{"compound": "HfS2Cl2", "space_group": "#12", "method": "r2SCAN+D3(BJ)", "mean atomic volume [Å³ per atom]": 22.8}
{"compound": "Ta3NbNi16Al4", "space_group": "#215", "method": "HSE06", "mean atomic volume [Å³ per atom]": 12.1}